DFT results

## CaGeO3 perovskite [Pnma]
OFR2 results
theoretical lowest direct bandgap: 2.449 eV

## Ca3PbS4 [P4/mmm], at a pressure of 8 GPa
MS1 results
theoretical lowest direct bandgap: 1.060 eV

## NaSnN [P6_3mc]
PBEsol+D3(BJ) results
theoretical lowest direct bandgap: 1.374 eV

## Al7N2P5 [R3m]
HISS results
theoretical lowest direct bandgap: 1.499 eV

## K2GeSeTe [P2_1/m]
DD-RSH-CAM results
theoretical lowest direct bandgap: 2.162 eV

## RbHgAlF6 [P312]
DFT-HSE06 results
theoretical lowest direct bandgap: 5.277 eV

## Cd6S2SeTe3 [P3m1]
DFT-HSE06 results
theoretical lowest direct bandgap: 0.863 eV

## CdZn2SeTeS [Cm]
DD-RSH-CAM results
theoretical lowest direct bandgap: 1.852 eV

## YAg2GaS4 [I-4], cell parameters taken from ScAg2GaS4
HSE12s results
theoretical lowest direct bandgap: 3.061 eV

## Sr2YSbO6 [C2/m]
GW (G0W0@HSE06) results
theoretical lowest direct bandgap: 6.699 eV

## Ta2RuNiSn2 [I-42d]
DFT-HSE06 results
theoretical lowest direct bandgap: 0.987 eV

## Ga2O3 [R3m]
WC results
theoretical lowest direct bandgap: 1.997 eV
experiment: Ga2O3 (β, C2/m): smallest direct gap 4.9 eV (ARPES)

## α-Bi2SeO5, +1.5% (001) biaxial strain
HSE06+D3(BJ) results
theoretical lowest direct bandgap: 4.239 eV

## Sn3TeSe5 [R3]
DD-r2SCANH results
theoretical lowest direct bandgap: 1.207 eV

## RbLaS2 [R-3m]
DFT-r2SCAN results
theoretical lowest direct bandgap: 3.182 eV

## Li5PSe [P4/mmm], cell parameters taken from Li5PS
DD-PBE0 results
theoretical lowest direct bandgap: 3.125 eV

## BaZnOTe [Cmcm]
DSH results
theoretical lowest direct bandgap: 2.923 eV

## In2NP [Pmc2_1]
DFT-HSE06 results
theoretical lowest direct bandgap: 0.247 eV

## Y2Se3 [R-3m], cell parameters taken from Sc2Se3
rev-vdW-DF2 results
theoretical lowest direct bandgap: 1.466 eV

## ordered In0.6Al0.4As0.2Sb0.8 [R3m], -0.5% (0001) biaxial strain
B1WC results
theoretical lowest direct bandgap: 0.365 eV

## Ga2Si2S3O3 [P1], cell parameters taken from Al2Si2S3O3
DFT-HSE06 results
theoretical lowest direct bandgap: 3.196 eV

## MgBe2Te3 [Cc]
RS-DDH results
theoretical lowest direct bandgap: 3.245 eV

## Pb5SnS5Se [P3m1], (0001) in-plane biaxial strain of +3.6%, no out-of-plane cell relaxation
DFT-HSE06 results
remark: doubtful: a control may not isolate what it is meant to, or may not be quite as described
theoretical lowest direct bandgap: 1.029 eV

## Al3AsSb2 [Imm2], at a pressure of 3 GPa
PBE0 results
theoretical lowest direct bandgap: 2.397 eV

## ordered Ge0.25Si0.75 [R3m], +1.6% (0001) biaxial strain
DFT-r2SCAN results
theoretical lowest direct bandgap: 1.063 eV

## KAl2BiO6 [R3], at a pressure of 8 GPa
GW (G0W0@HSE06) results
theoretical lowest direct bandgap: 2.394 eV

## ScAlN2 [Pmc21]
DFT-r2SCAN results
theoretical lowest direct bandgap: 2.749 eV

## ordered Sc0.75In0.25N [I4/mmm], at a pressure of 6 GPa
DFT-HSE06 results
theoretical lowest direct bandgap: 1.776 eV

## NaAcSbH [P-6m2], ε_[0001] = -1%, uniaxial
DFT-PBEsol results
theoretical lowest direct bandgap: 0.464 eV

## NaY2AgSe4 [P2/m], at a pressure of 1 GPa
DD-r2SCANH results
theoretical lowest direct bandgap: 3.223 eV

## Rb2AgAlBr6 [Fm-3m], cell parameters taken from Rb2AgAlCl6
HISS results
theoretical lowest direct bandgap: 2.978 eV

## Ag2SeO4 [Fddd], on the lattice of Ag2SO4
DFT-HSE06 results
theoretical lowest direct bandgap: 2.213 eV